- tetragonal intermetallic V₄Ir₅Ga (P4/mmm, No. 123): r²SCAN magnetization M 0.00 μB/atom
- rhombohedral sodium tin chloride Na₃SnCl₆ (R3, No. 146): r2SCAN+rVV10 magnetization M 0.00 μB/atom
- orthorhombic gadolinium iron oxide Gd₃FeO₆ (Cmc2₁, No. 36): r2SCAN+U magnetization M 0.90 μB/atom
- Na2LiPdF6 (P21/c): r²SCAN magnetization M 0.10 μB/atom